Simulation summary

HSE06 run on cubic calcium fluoride (remark: doubtful: it includes the strain energy of another functional's geometry) finished: E_f = -4.08 eV per atom; vs lab value: formation enthalpy -1219.6 kJ/mol (fluorite, 298 K)